SevenNet-l3i5 (machine-learned potential) predicts that triclinic AlCuAgTe3 in P1, no. 1 has a shear modulus (Hill average) of 12.49 GPa, a Young's modulus (Hill average) of 34.01 GPa, a highest zone-centre vibration of the computed cell of 299.4 cm⁻¹, a Poisson's ratio (Hill average) of 0.362, a longitudinal speed of sound in a polycrystal of 3.263 km/s and a transverse speed of sound in a polycrystal of 1.518 km/s. MACE-MPA-0+D3(BJ) (machine-learned potential) predicts that monoclinic In3Zn3As2PTe3 in Cm, no. 8 has a shear modulus (Hill average) of 21.85 GPa, a Young's modulus (Hill average) of 58.26 GPa, a highest zone-centre vibration of the computed cell of 322.4 cm⁻¹, an energy of mixing from ZnInAsTe and ZnInPTe in the R3m structure of -5.037 meV/atom, a Poisson's ratio (Hill average) of 0.333 and a longitudinal speed of sound in a polycrystal of 4.001 km/s. DFT (LDA) gives tetragonal AlZnBTe4 in I-4, no. 82 a shear modulus (Hill average) of 23.81 GPa, a Young's modulus (Hill average) of 60.81 GPa, an elastic constant C11 of 69.47 GPa, an elastic constant C12 of 21.79 GPa and an elastic constant C13 of 40.82 GPa. SevenNet-0 (machine-learned potential) gives trigonal GaGeO3 in P-31m, no. 162 a shear modulus (Hill average) of 39.89 GPa, a Young's modulus (Hill average) of 106.3 GPa, an elastic constant C11 of 213.2 GPa, an elastic constant C12 of 85.97 GPa, an elastic constant C13 of 58.06 GPa and an elastic constant C33 of 145.5 GPa. GAM predicts that hexagonal Zn2Rb2AsSb in P-6m2, no. 187 has a shear modulus (Hill average) of 14.83 GPa, a Young's modulus (Hill average) of 36.38 GPa, an elastic constant C11 of 58.71 GPa, an elastic constant C12 of 18.94 GPa, an elastic constant C13 of 5.97 GPa and an elastic constant C33 of 33.04 GPa. PET-OMAD-S (machine-learned potential) gives tetragonal CuPt2Ti in I4/mmm, no. 139 a shear modulus (Hill average) of 91.33 GPa, a Young's modulus (Hill average) of 239.5 GPa, an elastic constant C11 of 287.7 GPa, an elastic constant C12 of 182.8 GPa, an elastic constant C13 of 164.1 GPa and an elastic constant C33 of 302.4 GPa. EAM (force field) predicts that Ta4Mo in R-3m has a shear modulus (Hill average) of 77.66 GPa, a Young's modulus (Hill average) of 206.6 GPa, an elastic constant C11 of 314.7 GPa, an elastic constant C12 of 153.7 GPa, an elastic constant C13 of 140.0 GPa and an elastic constant C33 of 330.7 GPa. MACE-MPA-0 (machine-learned potential) gives rhombohedral Mo3SnSe8 in R-3, no. 148 a shear modulus (Hill average) of 44.72 GPa, a Young's modulus (Hill average) of 113.5 GPa, an elastic constant C11 of 132.1 GPa, an elastic constant C12 of 49.59 GPa, an elastic constant C13 of 57.69 GPa and an elastic constant C33 of 147.4 GPa. DFT-PBEsol predicts that hexagonal Hg2SSe in P63mc, no. 186 has a shear modulus (Hill average) of 14.76 GPa, a Young's modulus (Hill average) of 40.65 GPa, an elastic constant C11 of 75.80 GPa, an elastic constant C12 of 48.46 GPa, an elastic constant C13 of 39.76 GPa and an elastic constant C33 of 87.61 GPa. DFT-PBEsol gives tetragonal Cs4OI2 in I4/mmm, no. 139 a shear modulus (Hill average) of 4.25 GPa, a Young's modulus (Hill average) of 11.32 GPa, an elastic constant C11 of 23.53 GPa, an elastic constant C12 of 3.80 GPa, an elastic constant C13 of 5.82 GPa and an elastic constant C33 of 22.39 GPa. MACE-MPA-0 (machine-learned potential) gives Co4RuWSi4 in Cmmm a shear modulus (Hill average) of 37.13 GPa, a Young's modulus (Hill average) of 105.2 GPa, a highest zone-centre vibration of the computed cell of 529.5 cm⁻¹, a Poisson's ratio (Hill average) of 0.416, a longitudinal speed of sound in a polycrystal of 5.427 km/s and a transverse speed of sound in a polycrystal of 2.056 km/s. PET-OMat-S (machine-learned potential) gives orthorhombic AuAg3Ta6 in Amm2, no. 38 a shear modulus (Hill average) of 59.67 GPa, a Young's modulus (Hill average) of 159.5 GPa, a highest zone-centre vibration of the computed cell of 175.5 cm⁻¹, an energy of mixing from Ta3Au2 and Ta3Ag2 in the I4/mmm structure of -2.570 meV/atom, a Poisson's ratio (Hill average) of 0.336 and a longitudinal speed of sound in a polycrystal of 4.026 km/s. PET-OMat-S (machine-learned potential) gives monoclinic Ga2Na2Se3Te in C2, no. 5 a shear modulus (Hill average) of 9.14 GPa, a Young's modulus (Hill average) of 24.49 GPa, a Poisson's ratio (Hill average) of 0.340, a longitudinal speed of sound in a polycrystal of 3.114 km/s, a transverse speed of sound in a polycrystal of 1.532 km/s and an elastic Debye temperature of 166.1 K. PET-OMat-S (machine-learned potential) gives hexagonal GdSH in P63/mmc, no. 194 a shear modulus (Hill average) of 61.18 GPa, a Young's modulus (Hill average) of 150.5 GPa, an elastic constant C11 of 187.1 GPa, an elastic constant C12 of 53.80 GPa, an elastic constant C13 of 48.02 GPa and an elastic constant C33 of 163.6 GPa. MACE-MPA-0 (machine-learned potential) predicts that trigonal YLi2NaAs2 in P-3m1, no. 164 has a shear modulus (Hill average) of 39.20 GPa, a Young's modulus (Hill average) of 93.98 GPa, an elastic constant C11 of 112.0 GPa, an elastic constant C12 of 29.60 GPa, an elastic constant C13 of 28.81 GPa and an elastic constant C33 of 76.68 GPa. DFT-PBEsol gives monoclinic InHg2AgS4 in Cm, no. 8 a shear modulus (Hill average) of 15.52 GPa, a Young's modulus (Hill average) of 42.71 GPa, a Poisson's ratio (Hill average) of 0.376, a longitudinal speed of sound in a polycrystal of 3.509 km/s, a transverse speed of sound in a polycrystal of 1.564 km/s and an elastic Debye temperature of 180.7 K. DFT-PBEsol gives rhombohedral Zn4HgSSe4 in R3m, no. 160 a shear modulus (Hill average) of 25.15 GPa, a Young's modulus (Hill average) of 66.61 GPa, an elastic constant C11 of 99.73 GPa, an elastic constant C12 of 43.48 GPa and an elastic constant C13 of 41.10 GPa. DFT-PBEsol gives T2-Al2MgC2 a shear modulus (Hill average) of 95.16 GPa, a Young's modulus (Hill average) of 232.4 GPa, an elastic constant C11 of 338.4 GPa, an elastic constant C12 of 90.83 GPa and an elastic constant C13 of 48.81 GPa. PET-OMAD-S (machine-learned potential) predicts that tetragonal SnLiCa in I4/mmm, no. 139 has a shear modulus (Hill average) of 19.24 GPa, a Young's modulus (Hill average) of 48.33 GPa, an elastic constant C11 of 60.13 GPa, an elastic constant C12 of 15.70 GPa, an elastic constant C13 of 22.48 GPa and an elastic constant C33 of 56.06 GPa. DFT-PBEsol predicts that Ca2AgAs in Fm-3m has a shear modulus (Hill average) of 30.68 GPa, a Young's modulus (Hill average) of 76.60 GPa, an elastic constant C11 of 100.8 GPa, an elastic constant C12 of 25.72 GPa, an elastic constant C44 of 26.79 GPa and a Poisson's ratio (Hill average) of 0.248. PET-OMat-S (machine-learned potential) predicts that tetragonal Pd4Ru3CoSi4 in I-42m, no. 121 has a shear modulus (Hill average) of 36.70 GPa, a Young's modulus (Hill average) of 102.9 GPa, a highest zone-centre vibration of the computed cell of 415.2 cm⁻¹, a Poisson's ratio (Hill average) of 0.402, a longitudinal speed of sound in a polycrystal of 5.076 km/s and a transverse speed of sound in a polycrystal of 2.053 km/s. SevenNet-0 (machine-learned potential) gives Pd2PtAg in P4/mmm a shear modulus (Hill average) of 45.67 GPa, a Young's modulus (Hill average) of 125.0 GPa, an elastic constant C11 of 253.2 GPa, an elastic constant C12 of 82.78 GPa, an elastic constant C13 of 139.2 GPa and an elastic constant C33 of 191.8 GPa. PET-OMat-S (machine-learned potential) predicts that monoclinic HgCu2SiSTeSe2 in Cm, no. 8 has a shear modulus (Hill average) of 23.56 GPa, a Young's modulus (Hill average) of 62.08 GPa, a highest zone-centre vibration of the computed cell of 434.5 cm⁻¹, an energy of mixing from Cu2HgSiSSe3 and Cu2HgSiSTe3 in the Cm structure of 4.179 meV/atom, a Poisson's ratio (Hill average) of 0.318 and a longitudinal speed of sound in a polycrystal of 3.851 km/s. PET-MAD-S 1.6 (machine-learned potential) gives tetragonal CuLiBa2 in P4/mmm, no. 123 a shear modulus (Hill average) of 8.31 GPa, a Young's modulus (Hill average) of 21.25 GPa, an elastic constant C11 of 30.90 GPa, an elastic constant C12 of 5.78 GPa, an elastic constant C13 of 11.71 GPa and an elastic constant C33 of 23.22 GPa. PET-OMAD-S (machine-learned potential) gives rock-salt InN a shear modulus (Hill average) of 99.70 GPa, a Young's modulus (Hill average) of 250.7 GPa, an elastic constant C11 of 270.6 GPa, an elastic constant C12 of 122.7 GPa, an elastic constant C44 of 121.8 GPa and a highest zone-centre vibration of the computed cell of 489.8 cm⁻¹. PET-OMAD-S (machine-learned potential) predicts that monoclinic Cd2ZnBeS2Se2 in Pm, no. 6 has a shear modulus (Hill average) of 24.99 GPa, a Young's modulus (Hill average) of 66.30 GPa, a highest zone-centre vibration of the computed cell of 541.9 cm⁻¹, an energy of mixing from BeCdSSe and ZnCdSSe in the Pmc21 structure of 8.039 meV/atom, a Poisson's ratio (Hill average) of 0.327 and a longitudinal speed of sound in a polycrystal of 4.428 km/s. MACE-MPA-0 (machine-learned potential) gives monoclinic WPb2O5 in C2/c, no. 15 a shear modulus (Hill average) of 27.13 GPa, a Young's modulus (Hill average) of 72.65 GPa, a highest zone-centre vibration of the computed cell of 862.8 cm⁻¹, a Poisson's ratio (Hill average) of 0.339, a longitudinal speed of sound in a polycrystal of 3.558 km/s and a transverse speed of sound in a polycrystal of 1.756 km/s. DFT-PBEsol gives tetragonal PdRbCsH4 in P-4n2, no. 118 a shear modulus (Hill average) of 5.49 GPa, a Young's modulus (Hill average) of 14.49 GPa, a highest zone-centre vibration of the computed cell of 1868 cm⁻¹, an energy of mixing from Cs2PdH4 and Rb2PdH4 in the P42/mnm structure of 5.460 meV/atom, a Poisson's ratio (Hill average) of 0.319 and a longitudinal speed of sound in a polycrystal of 2.416 km/s. PET-OMAD-S (machine-learned potential) gives tetragonal ScCaSb in P4/nmm, no. 129 a shear modulus (Hill average) of 31.60 GPa, a Young's modulus (Hill average) of 77.91 GPa, an elastic constant C11 of 82.88 GPa, an elastic constant C12 of 29.03 GPa, an elastic constant C13 of 28.76 GPa and an elastic constant C33 of 99.80 GPa. MACE-MPA-0 (machine-learned potential) gives tetragonal Pt2Ta5V in P-4m2, no. 115 a shear modulus (Hill average) of 107.5 GPa, a Young's modulus (Hill average) of 285.8 GPa, an elastic constant C11 of 458.9 GPa, an elastic constant C12 of 182.4 GPa, an elastic constant C13 of 191.0 GPa and an elastic constant C33 of 471.9 GPa. MACE-MPA-0 (machine-learned potential) gives rhombohedral NiFe2Pt in R-3m, no. 166 a shear modulus (Hill average) of 69.95 GPa, a Young's modulus (Hill average) of 187.1 GPa, an elastic constant C11 of 318.5 GPa, an elastic constant C12 of 144.9 GPa, an elastic constant C13 of 120.4 GPa and an elastic constant C33 of 317.1 GPa. BEEF-vdW predicts that orthorhombic Pb2SeS3 in Fmm2, no. 42 has a shear modulus (Hill average) of 19.23 GPa, a Young's modulus (Hill average) of 50.77 GPa, a highest zone-centre vibration of the computed cell of 454.5 cm⁻¹, a Poisson's ratio (Hill average) of 0.320, a longitudinal speed of sound in a polycrystal of 3.388 km/s and a transverse speed of sound in a polycrystal of 1.742 km/s.